Computed values

HSE06 run on rhombohedral BaAg2Al (space group R-3m, No. 166) finished: elastic-constant Debye temperature TD = 197.0 K
PBEsol run on triclinic Rb2In2SiGe3O12 (space group P1, No. 1) finished: elastic-constant Debye temperature TD = 416.7 K
PBEsol run on rhombohedral Sr2NiAl (space group R3m, No. 160) finished: elastic-constant Debye temperature TD = 136.2 K
MACE-MPA-0 (machine-learned potential) run on monoclinic Cd2VO4 (space group C2/m, No. 12) finished: elastic-constant Debye temperature TD = 335.2 K
LDA run on cubic Ca6SiGeO2 (space group Fm-3m, No. 225) finished: elastic-constant Debye temperature TD = 520.0 K
LDA run on hexagonal RbKNaSb (space group P63mc, No. 186) finished: elastic-constant Debye temperature TD = 183.3 K
PET-OMAD-S (machine-learned potential) run on Al4NP3 (space group Amm2) finished: elastic-constant Debye temperature TD = 556.9 K
PBEsol run on orthorhombic NbMo2 (space group Cmcm, No. 63) finished: elastic-constant Debye temperature TD = 430.5 K